Relaxed structures from a DFT study of interstitial O at the Ga core of the Frank partial of vacancy type in GaAs (F-43m)

They can include metastable forms and reference structures, such as a clean host or a free molecule. Learned potentials proposed many of the starting structures, and made any amorphous part.

The defect in the dipole's cell (As308Ga308O), relaxed in r2SCAN:
617
Lattice="21.3215 -21.2769 -1.8854 20.0624 21.2769 1.9412 0 0 16.0337" pbc="T T T"
Ga 26.279 -11.038 0.029
As 26.279 -8.581 0.034
Ga 28.521 -7.601 0.013
As 33.075 -7.483 0.04
Ga 7.859 -6.634 0.044
As 28.461 -5.192 0.046
Ga 24.014 -4.517 0.046
As 7.91 -4.165 0.032
As 35.27 -3.742 0.046
Ga 10.274 -3.613 -0.031
Ga 3.348 -2.954 0.03
Ga 26.499 -1.235 0.04
As 3.497 -0.469 0.043
As 19.103 -18.34 0.089
Ga 21.487 -17.578 0.093
As 21.578 -15.115 0.073
Ga 23.934 -14.337 0.06
Ga 16.945 -14.094 0.077
As 23.962 -11.874 0.05
As 16.999 -11.628 0.071
Ga 19.344 -10.942 0.065
Ga 12.427 -10.397 0.079
As 19.377 -8.492 0.064
As 12.44 -7.941 0.091
Ga 21.7 -7.745 0.054
Ga 14.811 -7.385 0.06
Ga 35.269 -6.263 0.055
As 21.713 -5.299 0.055
As 14.844 -4.954 0.062
Ga 17.192 -4.323 0.067
Ga 30.546 -3.965 0.057
Ga 37.629 -2.848 0.055
As 24.183 -2.086 0.052
As 17.256 -1.906 0.088
Ga 19.577 -1.173 0.062
Ga 12.701 -0.592 0.095
As 37.725 -0.352 0.056
As 30.551 0.637 0.116
Ga 14.957 2.12 0.217
As 12.602 1.739 0.871
Ga 9.467 7.564 1.786
As 7.354 6.183 1.938
As 14.091 7.656 1.925
As 9.525 10.021 1.873
As 16.304 11.026 1.949
Ga 11.683 11.309 1.922
Ga 27.454 -14.29 2.034
As 27.466 -11.789 2.04
Ga 29.679 -10.629 2.012
As 29.747 -8.168 2.03
Ga 25.134 -7.772 2.043
Ga 31.885 -6.813 2.043
As 4.5 -3.832 2.032
Ga 6.889 -3.162 2.034
Ga 34.057 -2.929 2.043
Ga 23.012 -1.252 2.039
As 7.171 -0.649 2.024
As 34.077 -0.294 2.038
Ga 4.811 0.319 2.021
As 23 1.178 2.045
Ga 25.316 1.939 2.038
As 4.966 2.82 2.01
As 32.164 3.525 2.023
Ga 7.372 3.607 2.018
Ga 34.55 4.042 2.025
As 25.312 4.353 2.022
As 18.54 4.525 2.043
Ga 27.658 4.926 2.015
Ga 20.83 5.303 2.023
As 34.652 6.53 2.011
As 27.724 7.366 2.008
As 20.845 7.743 1.992
Ga 30.103 7.875 2.009
Ga 23.161 8.479 1.995
Ga 16.337 8.585 1.963
As 30.118 10.334 2.002
As 23.184 10.924 1.982
Ga 25.523 11.606 1.99
Ga 18.61 11.868 1.964
As 25.557 14.055 1.978
As 18.632 14.323 1.954
Ga 20.972 15.106 1.965
As 21.04 17.565 1.958
As 22.678 -18.405 2.102
Ga 17.935 -17.492 2.095
As 25.113 -15.147 2.067
As 18.057 -15.011 2.081
Ga 20.416 -14.279 2.078
As 20.47 -11.815 2.069
As 13.539 -11.333 2.072
Ga 22.805 -11.048 2.057
Ga 15.893 -10.715 2.075
As 22.827 -8.592 2.056
As 15.915 -8.264 2.075
As 8.952 -7.558 2.056
Ga 18.264 -7.62 2.068
Ga 11.303 -6.957 2.065
As 25.12 -5.326 2.055
As 18.289 -5.184 2.072
As 11.319 -4.473 2.071
Ga 20.605 -4.451 2.059
Ga 27.366 -4.385 2.071
As 31.885 -4.289 2.055
Ga 13.729 -4.112 2.066
As 20.697 -2.015 2.058
As 27.638 -1.971 2.135
As 13.705 -1.717 2.073
Ga 16.083 -1.072 2.076
Ga 38.961 0.456 2.053
Ga 31.908 1.05 2.08
As 16.26 1.319 2.092
Ga 18.528 2.095 2.059
Ga 13.993 5.261 2.128
As 11.57 4.742 2.537
As 12.747 1.499 3.387
As 10.846 6.878 3.663
Ga 29.5 -1.694 3.883
Ga 12.894 8.268 3.912
As 12.895 10.702 3.931
As 15.146 14.247 3.945
As 17.499 17.599 3.946
Ga 26.267 -11.041 4.046
As 26.273 -8.584 4.047
As 12.44 -7.934 4.045
Ga 28.506 -7.589 4.032
As 33.077 -7.472 4.047
As 28.499 -5.196 4.048
As 35.28 -3.733 4.047
Ga 3.35 -2.957 4.029
Ga 19.55 -1.164 4.045
As 3.504 -0.474 4.001
Ga 1.166 0.398 3.997
As 30.546 0.48 4.04
Ga 35.367 0.515 4.033
Ga 21.865 2.018 4.046
Ga 15.044 2.113 4.029
As 8.553 2.614 4.046
As 35.618 3.048 4.033
Ga 3.745 3.653 3.996
As 28.737 4.1 4.039
As 21.917 4.453 4.035
Ga 31.125 4.483 4.042
Ga 24.227 5.189 4.038
Ga 17.435 5.347 4.047
As 31.202 6.945 4.02
Ga 33.57 7.48 4.019
As 24.271 7.622 4
As 17.438 7.78 3.987
Ga 26.611 8.275 3.99
Ga 19.736 8.586 3.997
As 26.638 10.712 3.988
As 19.745 11.035 3.975
Ga 29.011 11.259 4.001
Ga 15.132 11.772 3.955
Ga 22.072 11.797 3.983
As 22.115 14.254 3.972
Ga 24.468 14.972 3.983
Ga 17.464 15.131 3.957
Ga 19.868 18.401 3.957
As 19.976 20.877 3.951
As 19.108 -18.342 4.102
Ga 21.492 -17.583 4.107
As 21.576 -15.12 4.085
Ga 23.931 -14.342 4.075
Ga 16.935 -14.111 4.083
As 23.954 -11.878 4.063
As 16.991 -11.644 4.076
Ga 19.336 -10.954 4.073
Ga 12.43 -10.39 4.06
As 19.366 -8.505 4.071
Ga 21.688 -7.761 4.062
Ga 14.806 -7.368 4.084
Ga 7.851 -6.629 4.059
Ga 35.276 -6.258 4.056
As 21.688 -5.318 4.066
As 14.83 -4.931 4.094
Ga 23.984 -4.545 4.059
Ga 17.181 -4.323 4.075
As 7.895 -4.157 4.064
Ga 30.551 -3.868 4.051
Ga 37.639 -2.847 4.062
As 24.04 -2.114 4.083
As 17.237 -1.905 4.062
Ga 26.311 -1.282 4.065
Ga 12.709 -0.786 4.135
As 37.717 -0.352 4.054
Ga 8.246 0.113 4.148
As 26.391 1.115 4.055
As 19.563 1.266 4.09
As 15.172 4.506 4.088
Ga 10.264 -3.637 4.177
Ga 11.028 3.089 4.251
As 10.352 -1.219 4.816
Ga 28.611 1.8 4.796
Ga 9.554 7.321 5.786
As 9.593 9.868 5.829
As 7.343 6.145 5.901
As 13.996 7.52 5.943
Ga 11.679 11.3 5.928
Ga 27.488 -14.313 6.048
As 27.482 -11.808 6.036
Ga 29.712 -10.679 5.956
As 29.77 -8.205 6.002
Ga 31.88 -6.791 6.039
Ga 27.397 -4.365 6.042
As 31.887 -4.26 6.043
As 4.465 -3.847 6.042
As 27.752 -1.945 6.044
As 34.138 -0.336 6.049
Ga 4.666 0.34 6.031
Ga 31.928 0.843 6.038
Ga 25.225 1.908 6.036
As 4.949 2.822 6
As 32.147 3.398 6.029
Ga 7.372 3.599 6.018
Ga 34.518 4.014 6.035
As 25.34 4.339 6.027
Ga 27.675 5.043 6.024
Ga 20.814 5.291 6.042
As 34.64 6.506 6.026
As 27.709 7.448 6.011
As 20.856 7.734 5.998
Ga 30.102 7.891 6.014
Ga 16.252 8.516 5.983
Ga 23.169 8.48 6.002
As 30.123 10.345 6.007
As 23.185 10.923 5.989
As 16.282 10.978 5.964
Ga 25.528 11.588 5.996
Ga 18.591 11.844 5.976
As 25.556 14.042 5.99
As 18.624 14.306 5.964
Ga 20.966 15.097 5.973
As 21.04 17.559 5.962
As 22.689 -18.405 6.116
Ga 17.933 -17.491 6.102
As 25.132 -15.149 6.076
As 18.054 -15.01 6.091
Ga 20.412 -14.278 6.086
As 20.469 -11.814 6.078
As 13.527 -11.315 6.078
Ga 22.803 -11.044 6.067
Ga 15.888 -10.731 6.079
As 22.829 -8.587 6.064
As 15.911 -8.286 6.077
Ga 25.137 -7.76 6.05
As 8.965 -7.565 6.061
Ga 18.255 -7.63 6.076
Ga 11.352 -7.087 6.077
As 25.14 -5.312 6.053
As 18.271 -5.196 6.078
As 11.405 -4.66 6.084
Ga 20.582 -4.462 6.066
Ga 13.741 -4.008 6.102
Ga 6.831 -3.163 6.065
Ga 34.078 -2.941 6.053
As 20.609 -2.028 6.071
As 13.856 -1.564 6.144
Ga 22.904 -1.255 6.056
Ga 16.207 -1.031 6.09
As 6.924 -0.634 6.085
Ga 38.964 0.453 6.059
As 22.938 1.172 6.051
As 16.059 1.371 6.136
Ga 18.393 2.108 6.081
As 18.512 4.535 6.071
Ga 13.899 5.07 6.077
As 12.107 3.43 6.386
As 10.382 -1.184 7.344
Ga 28.611 1.801 7.271
As 10.701 6.857 7.843
Ga 12.825 8.194 7.938
As 12.874 10.66 7.935
Ga 26.279 -11.042 8.043
As 26.281 -8.587 8.046
Ga 28.53 -7.623 8.015
As 33.071 -7.459 8.044
As 28.51 -5.22 8.02
Ga 23.98 -4.542 8.047
As 7.91 -4.165 8.049
Ga 30.552 -3.876 8.037
Ga 10.274 -3.613 7.986
Ga 3.349 -2.954 8.047
As 24.04 -2.111 8.029
Ga 26.31 -1.277 8.013
Ga 8.333 0.209 7.965
Ga 1.164 0.399 8.034
As 30.544 0.477 8.034
As 26.392 1.12 8.018
As 8.583 2.822 8.046
As 35.618 3.045 8.038
Ga 3.765 3.652 8.005
As 28.736 4.105 8.014
As 21.925 4.451 8.043
Ga 31.124 4.484 8.012
Ga 24.232 5.188 8.017
As 31.201 6.945 8.013
Ga 33.564 7.493 8.025
As 24.269 7.621 8.013
As 17.448 7.778 7.983
Ga 26.609 8.272 8.029
Ga 19.743 8.583 7.993
As 26.634 10.708 8.009
As 19.747 11.031 7.981
Ga 29.005 11.256 8.009
Ga 15.111 11.76 7.957
Ga 22.072 11.793 7.99
As 15.14 14.245 7.951
As 22.107 14.247 7.981
Ga 24.455 14.961 7.987
Ga 17.462 15.129 7.964
As 17.503 17.6 7.955
Ga 19.876 18.404 7.965
As 19.998 20.881 7.956
As 19.102 -18.34 8.11
Ga 21.487 -17.579 8.111
As 21.577 -15.116 8.09
Ga 23.933 -14.338 8.076
Ga 16.942 -14.097 8.095
As 23.961 -11.876 8.066
As 16.994 -11.632 8.087
Ga 19.339 -10.949 8.082
Ga 12.425 -10.398 8.094
As 19.367 -8.5 8.079
As 12.438 -7.943 8.106
Ga 21.687 -7.757 8.067
Ga 14.808 -7.387 8.077
Ga 7.859 -6.634 8.06
Ga 35.275 -6.256 8.069
As 21.685 -5.315 8.067
As 14.839 -4.956 8.08
Ga 17.185 -4.325 8.088
As 35.28 -3.732 8.067
Ga 37.64 -2.848 8.072
As 17.237 -1.907 8.116
Ga 19.55 -1.17 8.101
Ga 12.704 -0.593 8.114
As 3.499 -0.47 8.059
As 37.718 -0.354 8.065
Ga 35.368 0.513 8.065
As 19.569 1.261 8.058
Ga 21.869 2.016 8.059
As 15.116 4.519 8.119
Ga 17.392 5.348 8.081
Ga 29.496 -1.697 8.182
Ga 14.96 2.115 8.237
Ga 10.727 4.35 8.161
As 12.603 1.738 8.89
Ga 9.469 7.562 9.805
As 27.641 -1.973 9.941
As 14.094 7.652 9.939
As 9.527 10.019 9.893
Ga 11.679 11.322 9.928
Ga 29.678 -10.63 10.032
As 29.745 -8.168 10.045
As 25.119 -5.326 10.045
Ga 27.365 -4.387 9.99
As 31.884 -4.288 10.035
As 4.501 -3.833 10.05
As 7.172 -0.65 10.041
Ga 4.812 0.319 10.038
Ga 31.907 1.049 9.993
Ga 25.317 1.939 10.037
As 4.966 2.82 10.028
As 32.163 3.523 10.034
Ga 7.372 3.607 10.035
Ga 34.548 4.041 10.04
As 25.311 4.353 10.037
Ga 27.657 4.926 10.037
Ga 20.83 5.303 10.045
As 7.354 6.182 9.956
As 34.65 6.528 10.032
As 27.723 7.365 10.016
As 20.846 7.743 10.011
Ga 30.102 7.874 10.022
Ga 23.161 8.479 10.014
Ga 16.339 8.584 9.98
As 30.116 10.332 10.012
As 23.184 10.924 9.999
As 16.306 11.025 9.966
Ga 25.524 11.606 10.003
Ga 18.612 11.867 9.981
As 25.558 14.055 9.994
As 18.634 14.322 9.972
Ga 20.974 15.105 9.983
As 21.041 17.565 9.976
As 22.676 -18.405 10.12
Ga 17.925 -17.488 10.113
As 25.113 -15.147 10.084
As 18.058 -15.008 10.099
Ga 20.417 -14.277 10.095
Ga 27.453 -14.291 10.052
As 20.472 -11.814 10.085
As 27.465 -11.789 10.056
As 13.543 -11.323 10.087
Ga 22.806 -11.047 10.073
Ga 15.897 -10.709 10.091
As 22.827 -8.591 10.068
As 15.918 -8.259 10.092
Ga 25.134 -7.772 10.051
As 8.953 -7.559 10.071
Ga 18.266 -7.617 10.086
Ga 11.304 -6.957 10.081
Ga 31.882 -6.817 10.055
As 18.29 -5.181 10.091
As 11.32 -4.473 10.088
Ga 20.606 -4.449 10.079
Ga 13.73 -4.111 10.086
Ga 6.889 -3.163 10.052
Ga 34.057 -2.928 10.066
As 20.697 -2.014 10.087
As 13.706 -1.717 10.097
Ga 23.012 -1.252 10.074
Ga 16.084 -1.073 10.109
As 34.077 -0.294 10.059
Ga 38.96 0.456 10.067
As 23 1.178 10.06
As 16.26 1.318 10.115
Ga 18.529 2.094 10.084
As 18.54 4.524 10.064
Ga 13.994 5.257 10.144
As 11.57 4.74 10.553
As 12.747 1.499 11.406
As 10.846 6.876 11.68
Ga 12.894 8.269 11.921
As 12.894 10.703 11.934
Ga 28.497 -7.568 12.036
As 28.446 -5.169 12.023
Ga 30.545 -3.968 12.032
Ga 3.349 -2.958 12.046
Ga 26.502 -1.243 12.043
As 3.502 -0.474 12.017
Ga 1.163 0.398 12.013
As 30.553 0.639 11.958
Ga 15.043 2.114 12.049
Ga 3.744 3.653 12.013
As 31.207 6.962 12.028
Ga 33.574 7.492 12.041
As 24.274 7.619 12.017
As 17.438 7.781 12.005
Ga 26.613 8.278 12.001
Ga 19.736 8.587 12.016
As 26.638 10.715 12.001
As 19.746 11.035 11.993
Ga 29.012 11.258 12.015
Ga 15.131 11.773 11.968
Ga 22.073 11.797 12.001
As 15.146 14.248 11.959
As 22.116 14.254 11.99
Ga 24.469 14.971 12
Ga 17.464 15.132 11.973
As 17.499 17.6 11.967
Ga 19.868 18.401 11.975
As 19.976 20.877 11.963
As 19.102 -18.34 12.119
Ga 21.487 -17.582 12.124
As 21.576 -15.118 12.102
Ga 23.93 -14.341 12.092
Ga 16.943 -14.095 12.1
As 23.954 -11.876 12.08
As 17.001 -11.629 12.092
Ga 26.267 -11.037 12.061
Ga 19.346 -10.941 12.09
Ga 12.435 -10.383 12.077
As 26.27 -8.578 12.06
As 19.38 -8.491 12.087
As 12.444 -7.928 12.063
Ga 21.703 -7.745 12.076
As 33.079 -7.494 12.052
Ga 14.811 -7.364 12.103
Ga 7.853 -6.631 12.076
Ga 35.27 -6.264 12.07
As 21.716 -5.3 12.078
As 14.836 -4.927 12.113
Ga 24.018 -4.519 12.061
Ga 17.189 -4.32 12.097
As 7.895 -4.159 12.081
As 35.27 -3.742 12.068
Ga 37.628 -2.847 12.079
As 24.184 -2.089 12.059
As 17.257 -1.902 12.092
Ga 19.577 -1.167 12.084
As 37.723 -0.35 12.063
Ga 35.381 0.532 12.054
As 26.42 1.147 12.054
As 19.573 1.265 12.112
Ga 21.877 2.014 12.067
As 8.552 2.614 12.063
As 35.608 3.064 12.059
As 28.759 4.154 12.062
As 15.172 4.508 12.107
As 21.922 4.45 12.055
Ga 31.163 4.499 12.104
Ga 24.232 5.185 12.057
Ga 17.435 5.348 12.065
Ga 10.264 -3.638 12.194
Ga 12.707 -0.785 12.155
Ga 8.245 0.113 12.165
Ga 11.026 3.089 12.268
Ga 30.119 -1.651 12.545
As 10.35 -1.22 12.833
Ga 28.621 1.855 12.81
Ga 9.553 7.322 13.805
As 7.342 6.146 13.918
As 9.588 9.869 13.85
Ga 11.682 11.286 13.935
Ga 29.7 -10.67 13.974
As 29.743 -8.197 14.019
Ga 4.663 0.34 14.047
As 4.949 2.822 14.017
As 32.138 3.364 14.045
Ga 7.371 3.599 14.035
As 25.353 4.338 14.044
Ga 27.68 5.073 14.04
As 34.652 6.527 14.043
As 13.993 7.527 13.957
As 27.713 7.475 14.028
As 20.858 7.734 14.016
Ga 30.113 7.898 14.031
Ga 16.25 8.519 13.998
Ga 23.172 8.478 14.019
As 30.126 10.352 14.024
As 23.186 10.921 14.006
As 16.279 10.981 13.979
Ga 25.53 11.587 14.013
Ga 18.589 11.846 13.992
As 25.557 14.041 14.007
As 18.622 14.308 13.981
Ga 20.965 15.098 13.99
As 21.038 17.56 13.98
As 22.688 -18.404 14.131
Ga 17.924 -17.485 14.118
As 25.131 -15.148 14.092
As 18.057 -15.004 14.106
Ga 20.415 -14.273 14.103
Ga 27.486 -14.312 14.065
As 20.473 -11.809 14.095
As 27.478 -11.807 14.053
As 13.534 -11.301 14.096
Ga 22.806 -11.039 14.084
Ga 15.898 -10.721 14.096
As 22.834 -8.58 14.082
As 15.922 -8.276 14.094
Ga 25.141 -7.755 14.068
As 8.967 -7.565 14.079
Ga 18.268 -7.62 14.093
Ga 11.354 -7.086 14.095
Ga 31.879 -6.856 14.057
As 25.141 -5.305 14.071
As 18.293 -5.186 14.096
As 11.406 -4.658 14.102
Ga 20.61 -4.452 14.083
Ga 27.396 -4.367 14.06
As 31.877 -4.386 14.06
Ga 13.742 -4.006 14.119
As 4.464 -3.848 14.059
Ga 6.83 -3.163 14.082
Ga 34.043 -2.951 14.07
As 20.703 -2.02 14.088
As 27.778 -1.957 14.061
O 31.233 -1.416 14.051
Ga 23.036 -1.268 14.073
Ga 16.209 -1.03 14.107
As 6.922 -0.634 14.101
As 34.211 -0.349 14.067
Ga 31.871 0.493 14.055
Ga 38.962 0.455 14.076
As 22.963 1.164 14.067
Ga 25.248 1.899 14.052
Ga 18.397 2.109 14.098
Ga 34.469 4.04 14.052
As 18.513 4.536 14.088
Ga 13.896 5.076 14.092
Ga 20.816 5.291 14.059
As 13.857 -1.563 14.161
As 16.062 1.372 14.154
As 12.108 3.433 14.401
Ga 28.623 1.857 15.29
As 10.38 -1.184 15.36
Ga 30.118 -1.654 15.555
As 10.701 6.857 15.861
Ga 8.331 0.209 15.981
As 35.609 3.062 16.046
Ga 3.764 3.653 16.022
As 28.76 4.161 16.024
Ga 31.165 4.501 15.983
Ga 24.237 5.184 16.031
As 31.207 6.965 16.039
Ga 33.572 7.508 16.037
As 24.272 7.618 16.03
As 17.446 7.781 15.999
Ga 12.825 8.196 15.955
Ga 19.742 8.585 16.009
As 12.871 10.661 15.952
As 26.635 10.711 16.03
As 19.746 11.032 15.997
Ga 29.007 11.256 16.028
Ga 15.108 11.761 15.974
Ga 22.071 11.793 16.006
As 15.135 14.245 15.968
As 22.106 14.247 15.997
Ga 24.455 14.96 16.004
Ga 17.456 15.132 15.98
As 17.497 17.603 15.972
Ga 19.871 18.405 15.982
As 19.996 20.882 15.973
Ga 1.161 0.399 16.052
Ga 35.383 0.53 16.078
As 26.421 1.155 16.053
As 19.578 1.259 16.07
Ga 21.88 2.011 16.071
As 8.582 2.821 16.063
As 21.929 4.448 16.057
As 15.113 4.524 16.135
Ga 17.39 5.351 16.096
Ga 26.611 8.276 16.051
Ga 10.727 4.35 16.178
